First-principles data

At the GFN1-xTB (tight binding) level, ZrMoS4 in P-6m2 (remark: doubtful: it relaxed to a cell whose proportions differ from the given one's by over 8%) shows a calculated band gap of 0.41 eV.
According to GGA-PBEsol, ScAlIn2N4 in P2/m (+2% biaxial strain in the (001) plane) has a volume of 11.5 Å³ per atom.
According to MACE-MPA-0 (machine-learned potential), Mn4Bi3As in P-6m2 has an elastic constant C44 of 42.21 GPa, a Poisson's ratio (Hill average) of 0.305, a longitudinal speed of sound in a polycrystal of 3.278 km/s, a transverse speed of sound in a polycrystal of 1.737 km/s and an elastic Debye temperature of 207.8 K.
At the WC level, CCr₃N₃Ta in P3m1 (+0.8% uniaxial strain along [0001]) shows a density of states within about 0.2 eV of the Fermi level of 0.414 states/eV per atom.
According to GW (G0W0@PBE), copper(I) sulfide in P4₃2₁2 has a calculated band gap of 1.05 eV. When Cu2S (P21/c) is measured, the band gap is 1.2 eV (p-type).
At the PET-OMAD-S (machine-learned potential) level, scandia in R-3m (on the lattice of V2O3) shows an elastic constant C11 of 73.33 GPa, an elastic constant C12 of 2.98 GPa, an elastic constant C13 of -7.81 GPa, an elastic constant C33 of 25.72 GPa and an elastic constant C44 of -10.93 GPa.
At the PW91 level, NiPdSi₂ in P2₁/m shows a volume of 13.8 Å³ per atom.
At the PET-OMat-S+D3(BJ) (machine-learned potential) level, ordered InSe₀.₅S₀.₅ in R3m (-0.75% uniaxial strain along [0001]) (remark: without LO-TO splitting) shows a highest zone-center phonon frequency of 258 cm⁻¹.